Simulation summary

SmHgW2O8 (space group P-1) | r²SCAN+rVV10 | ΔH<sub>f</sub> -2.5 eV/atom